First-principles data

Within optB88-vdW, the Co-Ir compound CoIr in No. 123 (remark: doubtful: the cell and its end members may not have kept one structure) is found to have a mixing enthalpy (reference states: Ir and Co, both in space group Fm$\bar{3}$m) of 9.300 meV/atom.